Computed values

HSE06-D3(BJ)//r2SCAN+rVV10 predicts that Mo(CO)6 adsorbed on a full inhibitor layer of bis(dimethylamino)dimethylsilane (bound by SiMe2(NMe2)2 + H* → SiC4H12N* + C2H7N; 1.8 per nm²) on amorphous Al2O3 film surface with an areal OH density of 7.2/nm² (1.11 nm² of surface per supercell) (remark: not checked against measurements; one patch of a glass that a learned potential made; the slab has a lower form) has a molecular adsorption energy (negative if bound) of -0.59 eV.